Computed values

compound, space group, system, theory, remark, result
gas-phase dissociative ionization e⁻ + InH(OMe) → InH⁺ + OCH3 + 2 e⁻, -, -, ωB97M-V//ωB97X-D3(BJ), not checked against measurements, minimum energy thermochemically required for the reaction at 0 K 9.78 eV
pristine TiN(100), -, "ordered monolayer of the carboxylic acid C7H6O2 (R-COOH → RCOO* + ½ H2, R = phenyl), areal density 3.2 nm⁻², 2-molecule supercell", r2SCAN+rVV10 on rev-vdW-DF2 geometries, not checked against measurements, energy change per molecule on reaction of the gas with the uncoated surface (negative if energy is released) -2.80 eV; bare-substrate work function 2.79 eV
CH3CH2SH on clean Mo(110), -, 0.89 intact molecules per nm², r2SCAN+rVV10, "at best metastable, as a reacted form is lower in r2SCAN+rVV10", distortion energy of the surface on adsorption 0.10 eV; energy cost of distorting the adsorbate from its free geometry to its adsorbed geometry 0.03 eV; adsorbate-surface interaction energy E_int at the adsorbed geometry -2.05 eV; dispersion component of the adsorption energy from the nonlocal correlation functional -0.38 eV
clean α-Al₂O₃(0001), -, "Cl atom (in Cl2HSi; bonded to Si, and to Al of the surface; one of 2 alike) of reacted SiHCl3 (split into Cl2HSi (on Al and O) and Cl (on Al)), surface coverage 0.73 nm⁻²", PBEsol ΔSCF on r2SCAN+rVV10 geometries, "its lab check passed, but had no case like this; other products may be lower", "Cl 2p3/2 binding energy (referenced to the vacuum level of the adsorbate-free surface, calibrated to one measured line) 205.86 eV"
(2×2) phase of fcc-site O on Ir(111) at 1/4 ML coverage, -, "C atom (in C6H5CoO; bonded to O and Co, and to 3 Ir of the surface) of reacted CoCp(CO)2 (split into C6H5CoO (on Ir) and CO (on Ir)), surface coverage 0.98 nm⁻²", r2SCAN ΔSCF on r2SCAN+rVV10 geometries, not checked against measurements; other products may be lower, "C 1s CLS (ref. C bonded to O and Co in gaseous Co(C5H5)(CO)2, work function of the adsorbate-free surface added) -1.52 eV; initial-state part of the C 1s shift (relative to C bonded to O and Co in gaseous CoCp(CO)2, after adding the adsorbate-free surface's work function) 1.72 eV; final-state (screening) part of the C 1s shift (relative to C bonded to O and Co in gaseous CoCp(CO)2, after adding the adsorbate-free surface's work function) -3.24 eV"
a-SiO₂ (4.1 OH/nm²), -, "reaction O-[C8H11O2Si]* + Hf(NMe2)4 → O-Hf(NMe2)3* + [C8H11O2Si]NMe2 (Hf(NMe2)4 = tetrakis(dimethylamido)hafnium) at a full inhibitor layer of trimethoxy(phenyl)silane (bound by SiPh(OMe)3 + H* → SiC8H11O2* + CH4O; 2.1 per nm²), less one molecule per cell,, supercell area 1.45 nm², p_gas = 10 Pa", transition-state theory on optB88-vdW//r2SCAN+rVV10, "not checked against measurements; from a constrained structure, not a true saddle; one patch of a glass that a learned potential made; the reference layer relaxed to a lower form; the slab has a lower form; with estimated vibrations", "log₁₀ of the net reaction rate per surface site (s⁻¹) at 150 °C, side reactions ignored -3.3; log₁₀ of the net reaction rate per surface site (s⁻¹) at 250 °C, side reactions ignored -3.4; log₁₀ of the net reaction rate per surface site (s⁻¹) at 350 °C, side reactions ignored -3.5"
gas-phase reaction ZnCpCl → ZnCp + Cl, -, -, a collision-limit estimate on r2SCAN-D4//PBE0-D3(BJ), not checked against measurements, log10 of the upper limit to the high-pressure-limit rate constant (s⁻¹) at 200 °C -29.6; log10 of the upper limit to the high-pressure-limit rate constant (s⁻¹) at 300 °C -21.5; log10 of the upper limit to the high-pressure-limit rate constant (s⁻¹) at 400 °C -15.8
"clean, distorted cubic TaN(100) surface", -, "C atom (in C2H6N; bonded to 3 H and N; one of 2 alike) of reacted SiMe3(NMe2) (split into C3H9Si (on N) and C2H6N (on Ta)), surface coverage 0.65 nm⁻²", RPBE ΔSCF on r2SCAN+rVV10 geometries, "not checked against measurements; the thin slab distorts; the surface is metastable, as it has a lower form; the slab is probably too thin, so it may be 0.4 eV off; other products may be lower", "shift in carbon 1s binding energy, after adding the work function of the surface without adsorbate, from that of C bonded to 3 H and one N in N,N-dimethyltrimethylsilylamine vapour -2.01 eV"
hafnium oxide (HfO₂), "Pca2₁, #29", "substitutional carbon on the oxygen site complexed with substitutional titanium on the hafnium site (CO–TiHf), most stable configuration of each charge state", DD-r2SCAN, its two charges lie on unlike sites or axes; not checked against measurements, "transition level (2+/2-) above Ev 3.71 eV; pressure dependence of the (+2/-2) level above EV, d(ET − EV)/dP 7 meV/GPa; pressure dependence of the (+2/-2) level depth below EC, d(EC − ET)/dP 4 meV/GPa"
alpha-As₂Te₃, -, "substitutional chromium on the arsenic site (CrAs), 4i Wyckoff site, 6 Te neighbours, mean distance 2.87 Å, chemical potentials set to the elemental phases", HSE06, a hybrid suits this metal reservoir poorly; not checked against measurements, "formation energy ΔEf with the Fermi level at the center of the bandgap -1.51 eV; equilibrium charge state for a mid-gap Fermi level 0.00 e; E_f(q = 0, EF = E_VBM) -1.51 eV"
"AlN(10-10), with one F on each top Al and one H on each top N, after adsorbing 8.6 HF per nm²", -, A = 0.93 nm² per surface cell, r2SCAN+rVV10, "a rebuilt layer, which a real surface needn't reach; from a provisional projection", "ICOHP(H-N), mean for added H bonded to 1 N -9.04 eV; ICOBI_avg (H–N) for added H with 1 H–N bonds 0.83"
gas-phase dissociative electron attachment e⁻ + BH2(NMe3) → BH(NMe3) + H⁻, -, -, ωB97M-V//ωB97X-D3(BJ), not checked against measurements; a ground state's spin is unsure, minimum energy thermochemically required for the reaction at 0 K 3.30 eV
NH₂ adsorbate on Rh(111) precovered with ethylcyclopentadienyl at an areal density of 1.9 nm⁻², -, lateral cell area: 1.57 nm², rev-vdW-DF2, -, "shortest interfacial N–Rh bond, adsorbate N to surface Rh 2.07 angstrom; nitrogen–hydrogen bond length in the adsorbate 1.02 angstrom"
a-InGaZnO (In:Ga:Zn = 3:1:2), -, "O atom (neighbours In at 2.06 Å (which has 4 O), In at 2.07 Å (5 O), In at 2.17 Å (5 O); 2.08 Å from the defect) at an O vacancy (charge +2; the missing O was bonded to 2 In and 1 Ga; nearest metals In at 2.3 Å, In at 2.4 Å, Ga at 2.6 Å, Zn at 3.4 Å and Ga at 3.5 Å)", HSE06 ΔSCF on r2SCAN geometries, "not checked against measurements; a learned potential made the glass; without the cell's charged background, about 0.2 eV higher per unit of positive charge", XPS chemical shift ΔEb of the O 1s level relative to its mean in the defect-free film 0.17 eV
"Sc-doped layered hexagonal GaN (25% of cation sites, layers held flat)", -, "0% biaxial strain relative to the wurtzite phase's (0001) plane, one Ga₃₆Sc₁₂N₄₈ SQS cell", r2SCAN+rVV10, -, mean Bader net atomic charge on gallium 1.69 e; mean Bader net atomic charge on scandium 1.88 e; mean Bader net atomic charge on nitrogen -1.73 e
the gas-phase dissociative electron attachment e⁻ + SiF2(OtBu) → SiF2⁻ + OtBu, -, -, ωB97M-V//ωB97X-D3(BJ), not checked against measurements, minimum energy thermochemically required for the reaction at 0 K 2.53 eV
Al, "Fm3̄m, #225", "biaxial tension, εxx = εyy, σzz = 0, z ⊥ (111)", r2SCAN, -, mean in-plane Cauchy stress at a biaxial strain of 12% 8.43 GPa; mean in-plane Cauchy stress at a biaxial strain of 13% 8.28 GPa; mean in-plane Cauchy stress at a biaxial strain of 14% 8.00 GPa
a-GeO₂, -, "reaction Ge-O + HF → Ge-F + H-O of one molecule with one Ge-O bond, at one 1.76 Å bond picked as typical, with the attacked Ge bonded to O at 1.74, O at 1.76, O at 1.76 and O at 1.77 Å, and the leaving O to 2 Ge at an angle of 126° to the bond, at the transition state", r2SCAN+rVV10, a learned potential made the glass; the attacked bond doesn't fully break, imaginary vibrational frequency with the remaining glass atoms frozen 579 cm-1; distance of the departing oxygen atom from the attacked germanium atom 1.91 angstrom; Ge–F distance (attacked atom to the molecule's F) 2.04 angstrom; distance between the F of the molecule and the transferred H 1.19 angstrom; leaving O–transferred H separation 1.21 angstrom
"S–S pair (neutral atoms, isolated)", -, "pair energy minus the sum of the isolated-atom energies, lowest state found", scalar-relativistic Hartree-Fock, not checked against measurements, interaction energy ΔE_int at 0.15 Å 9271.2 eV; interaction energy ΔE_int at 0.2 Å 5351.0 eV; interaction energy ΔE_int at 0.25 Å 3366.3 eV; interaction energy ΔE_int at 0.3 Å 2287.9 eV; interaction energy ΔE_int at 0.35 Å 1667.0 eV; interaction energy ΔE_int at 0.4 Å 1211.9 eV
lone Y atom on a substrate-free pristine 1T-SnS₂ single layer, -, at the highest point of the minimum-energy path through the sheet, r2SCAN+rVV10, a lower path may be missing, "distance from the sheet's mid-plane 1.22 angstrom; Bader charge on the Y atom 1.95 e; shortest Y-S distance 2.57 angstrom; shortest Y-Sn distance 3.35 angstrom; deformation energy, E_def, of the 2D sheet 6.55 eV"
GaAs (space group F-43m) doped with 8.1×10²⁰ cm⁻³ S occupying 3.7% of the As sublattice, -, "periodic charge-neutral doping, pristine r2SCAN lattice constants, SOC not included", HSE06 on r2SCAN geometries, not checked against measurements, doping-induced shift of the lowest level of the split conduction band edge -0.304 eV; unfolded spectral weight of the lowest component of the split conduction band minimum 73 %; doping-induced shift of the second-lowest level of the split conduction band edge 0.270 eV; spectral weight of the second-lowest sublevel of the split CBM 26 %
Si₀.₅Ge₀.₅(100)-(2×1):H (one H per dimer atom), -, "etch step (*Ge)(*Si)Si(OH)2 + H2O(g) → (*Ge)Si(OH)3 + *SiH (H2O breaking the Si-Si back bond; once the site has reacted with 1 H2O), at the Si that starts bonded to O at 1.64, O at 1.65, Si at 2.36 and Ge at 2.41 Å, whose 2.36 Å bond breaks, 1.22 nm² cell", RPBE//r2SCAN+rVV10, not checked against measurements; one random arrangement of the alloy, adsorption energy E_ads before reaction (negative = exothermic) -0.20 eV; energy of the product state with respect to the non-interacting reactants -0.41 eV
lone Pt ad-atom on W(110), -, unreacted with the surface, RPBE, the same calculation in r2SCAN+rVV10 missed its lab check, "atomic binding energy to the surface, referenced to the atom in vacuum (positive if bound) 5.88 eV"
an O vacancy with added F near the interface of amorphous HfO2 on amorphous In3GaZn2O8, -, 1.2 Å into the amorphous In3GaZn2O8 from interface 1, r2SCAN, one site in one model; shallow levels aren't counted, only stable charge state within the gap of amorphous In₃GaZn₂O₈ 1 e